polar orthorhombic (Pca21) ZrO2 with Al on 9.38% of the cation sites and V on 9.38% of the cation sites, stress-free, one quasi-random Zr26Al3V3O64 cell, single domain, axis 1 the long one and 3 along the polarization as counted from fluorite; r2SCAN+rVV10 (remark: not checked against measurements; the polar phase is strongly distorted; functionals disagree widely); d33,f (clamped film, along c) -2.38 pm/V
polar orthorhombic (Pca21) HfO2 with Si on 6.25% of the cation sites, (111) film at +2% biaxial strain, one quasi-random Hf30Si2O64 cell, single domain, axis 1 the long one and 3 along the polarization as counted from fluorite; LDA (remark: not checked against measurements); piezoelectric modulus d33,f of a laterally clamped film along the surface normal -0.12 pm/V
vacancy-compensated La-doped Pca2₁ Hf0.5Zr0.5O2, La on 6.25% of cation sites and vacancies on 1.56% of O sites, single-domain (001) epitaxial film at +2% in-plane biaxial strain, single Hf15Zr15La2O63 SQS, 1 ∥ long axis, 3 ∥ polarization defined relative to the fluorite phase; r2SCAN (remark: not checked against measurements); piezoelectric modulus d33,f of a laterally clamped film along the surface normal -6.76 pm/V
Mg and Zr co-doped wurtzite GaN (8.33% and 8.33% of cation sites, respectively), (0001) film, εxx = εyy = 0%, single SQS cell (Ga40Mg4Zr4N48), single ferroelectric domain; LDA (remark: the same calculation in r2SCAN+rVV10 missed its lab check); piezoelectric modulus d33,f of a laterally clamped film along the surface normal 4.06 pm/V
wurtzite GaN doped with 8.33% B on the cation sites, (0001) film, εxx = εyy = -1%, single SQS cell (Ga44B4N48), single ferroelectric domain; r2SCAN+rVV10 (remark: this method missed its lab check); piezoelectric modulus d33,f of a laterally clamped film along the surface normal 0.98 pm/V
polar orthorhombic (Pca21) HfO2 with Ti on 6.25% of the cation sites, (001) film at +2% biaxial strain, one quasi-random Hf30Ti2O64 cell, single domain, axis 1 the long one and 3 along the polarization as counted from fluorite; r2SCAN+rVV10 (remark: not checked against measurements); piezoelectric modulus d33,f of a laterally clamped film along the surface normal -6.15 pm/V
wurtzite GaN with B on 16.7% of the cation sites, (0001) film at -3% biaxial strain, one quasi-random Ga40B8N48 cell, single domain; PBEsol (remark: the same calculation in r2SCAN+rVV10 missed its lab check); piezoelectric modulus d33,f of a laterally clamped film along the surface normal -0.50 pm/V
wurtzite GaN doped with 33.3% In on the cation sites, (0001) film, εxx = εyy = -1%, single SQS cell (Ga32In16N48), single ferroelectric domain; PBEsol (remark: the same calculation in r2SCAN+rVV10 missed its lab check); piezoelectric modulus d33,f of a laterally clamped film along the surface normal 2.38 pm/V
polar orthorhombic (Pca21) ZrO2 with Al on 6.25% of the cation sites and Ta on 6.25% of the cation sites, (001) film at 0% biaxial strain, one quasi-random Zr28Al2Ta2O64 cell, single domain, axis 1 the long one and 3 along the polarization as counted from fluorite; LDA (remark: not checked against measurements); piezoelectric modulus d33,f of a laterally clamped film along the surface normal -4.89 pm/V
wurtzite-type AlN containing Si at 6.25% of cation sites and charge-balancing cation vacancies at 2.08% of cation sites, (0001) film, εxx = εyy = -3%, single SQS cell (Al44Si3N48), single ferroelectric domain; r2SCAN+rVV10 (remark: this method missed its lab check); piezoelectric modulus d33,f of a laterally clamped film along the surface normal 2.24 pm/V
o-ZrO2 (Pca2₁, polar), (001) film, -2% biaxial strain, single domain, axis 1 = long axis, axis 3 ∥ P (fluorite reference); LDA (remark: not checked against measurements); piezoelectric modulus d33,f of a laterally clamped film along the surface normal -2.91 pm/V
vacancy-compensated Er-doped Pca2₁ ZrO2, Er on 6.25% of cation sites and vacancies on 1.56% of O sites, single-domain (111) epitaxial film at 0% in-plane biaxial strain, single Zr30Er2O63 SQS, 1 ∥ long axis, 3 ∥ polarization defined relative to the fluorite phase; r2SCAN+rVV10 (remark: not checked against measurements); piezoelectric modulus d33,f of a laterally clamped film along the surface normal -1.78 pm/V
vacancy-compensated Mg-doped Pca2₁ HfO2, Mg on 3.12% of cation sites and vacancies on 1.56% of O sites, single-domain (001) epitaxial film at -3% in-plane biaxial strain, single Hf31MgO63 SQS, 1 ∥ long axis, 3 ∥ polarization defined relative to the fluorite phase; r2SCAN+rVV10 (remark: not checked against measurements); piezoelectric modulus d33,f of a laterally clamped film along the surface normal -0.65 pm/V
vacancy-compensated Sr-doped Pca2₁ ZrO2, Sr on 3.12% of cation sites and vacancies on 1.56% of O sites, single-domain (111) epitaxial film at -1% in-plane biaxial strain, single Zr31SrO63 SQS, 1 ∥ long axis, 3 ∥ polarization defined relative to the fluorite phase; PBEsol (remark: not checked against measurements); piezoelectric modulus d33,f of a laterally clamped film along the surface normal -3.59 pm/V
polar orthorhombic (Pca21) ZrO2 with Ba on 6.25% of the cation sites and compensating vacancies on 3.12% of the O sites, (111) film at +2% biaxial strain, one quasi-random Zr30Ba2O62 cell, single domain, axis 1 the long one and 3 along the polarization as counted from fluorite; r2SCAN (remark: not checked against measurements; the polar phase is strongly distorted); piezoelectric modulus d33,f of a laterally clamped film along the surface normal 1.56 pm/V
vacancy-compensated Al-doped Pca2₁ Hf0.5Zr0.5O2, Al on 6.25% of cation sites and vacancies on 1.56% of O sites, single-domain (111) epitaxial film at +1% in-plane biaxial strain, single Hf15Zr15Al2O63 SQS, 1 ∥ long axis, 3 ∥ polarization defined relative to the fluorite phase; r2SCAN (remark: not checked against measurements); piezoelectric modulus d33,f of a laterally clamped film along the surface normal -1.57 pm/V
wurtzite-type ZnO containing La at 12.5% of cation sites and charge-balancing cation vacancies at 6.25% of cation sites, zero stress, single Zn39La6O48 SQS, monodomain state; r2SCAN (remark: the same calculation in r2SCAN+rVV10 missed its lab check); d33,f (clamped film, along c) 7.81 pm/V
wurtzite ZnO doped with 33.3% Mg on the cation sites, (0001) film, εxx = εyy = +3%, single SQS cell (Zn32Mg16O48), single ferroelectric domain; PBEsol (remark: the same calculation in r2SCAN+rVV10 missed its lab check); piezoelectric modulus d33,f of a laterally clamped film along the surface normal 17.85 pm/V
wurtzite GaN with Y on 33.3% of the cation sites, (0001) film at -3% biaxial strain, one quasi-random Ga32Y16N48 cell, single domain; PBEsol (remark: the same calculation in r2SCAN+rVV10 missed its lab check); piezoelectric modulus d33,f of a laterally clamped film along the surface normal 3.95 pm/V
Zn and Zr co-doped wurtzite GaN (16.7% and 16.7% of cation sites, respectively), (0001) film, εxx = εyy = -2%, single SQS cell (Ga32Zn8Zr8N48), single ferroelectric domain; LDA (remark: the same calculation in r2SCAN+rVV10 missed its lab check); piezoelectric modulus d33,f of a laterally clamped film along the surface normal 4.45 pm/V
Mg and Zr co-doped wurtzite AlN (16.7% and 16.7% of cation sites, respectively), (0001) film, εxx = εyy = 0%, single SQS cell (Al32Mg8Zr8N48), single ferroelectric domain; LDA (remark: the same calculation in r2SCAN+rVV10 missed its lab check); piezoelectric modulus d33,f of a laterally clamped film along the surface normal 12.12 pm/V
Zn and Hf co-doped wurtzite AlN (16.7% and 16.7% of cation sites, respectively), (0001) film, εxx = εyy = +1%, single SQS cell (Al32Zn8Hf8N48), single ferroelectric domain; r2SCAN (remark: the same calculation in r2SCAN+rVV10 missed its lab check); piezoelectric modulus d33,f of a laterally clamped film along the surface normal 9.56 pm/V
vacancy-compensated Ca-doped Pca2₁ ZrO2, Ca on 3.12% of cation sites and vacancies on 1.56% of O sites, single-domain (111) epitaxial film at +3% in-plane biaxial strain, single Zr31CaO63 SQS, 1 ∥ long axis, 3 ∥ polarization defined relative to the fluorite phase; LDA (remark: not checked against measurements); piezoelectric modulus d33,f of a laterally clamped film along the surface normal 6.78 pm/V
polar orthorhombic (Pca21) Hf0.5Zr0.5O2 with Ce on 6.25% of the cation sites, single-domain (111) epitaxial film at -1% in-plane biaxial strain, single Hf15Zr15Ce2O64 SQS, 1 ∥ long axis, 3 ∥ polarization defined relative to the fluorite phase; LDA (remark: not checked against measurements); piezoelectric modulus d33,f of a laterally clamped film along the surface normal -2.64 pm/V